DFT results

| formula | space group | case | theory | result |
|---|---|---|---|---|
| CsH₃Sn | #8 | wavelength: 1064 | at 1064 nm, r²SCAN carried to HSE06's gap by Miller's rule | effective nonlinear optical coefficient at 1064 nm maximized over phase-matching directions 0.00 pm/V; nonlinear optical figure of merit d²/n³ for phase matching at 1064 nm 0.00 pm²/V²; powder SHG coefficient at 1064 nm 3.09 pm/V; d_max at 1064 nm for E(2ω) ∥ E(ω) 5.36 pm/V |
| BiNbO2Cl4 | Pm | - | r²SCAN+rVV10 | density 4.23 g/cm3; ΔE vs. competing phases 248 meV atom⁻¹; cohesive energy per atom 4.16 eV/atom |
| InPd₅S | #123 | - | r²SCAN | net magnetization 0.00 μ_B/atom |
| Rb2KTlCl4 | R3m | - | r²SCAN+rVV10 | static k value 11.4 |
| ClLuO₃Zr | #129 | - | HSE | theoretical E_gap 5.28 eV |
| Hf₂Hg | #139 | - | anisotropic Eliashberg theory in PBEsol | Tc (aniso. Eliashberg) 3.9 K |
| Al₃Ca₂Si | #166 | wavelength: 633, thickness: 10 | PBEsol, from the optical spectrum | Drude plasma energy ħω_p 4.91 eV |
| BaGe₃Pd | #107 | - | r²SCAN | density 7.03 g/cm3; ΔE vs. competing phases -39 meV atom⁻¹; cohesive energy per atom 4.14 eV/atom; DOS at EF 0.35 per eV per atom |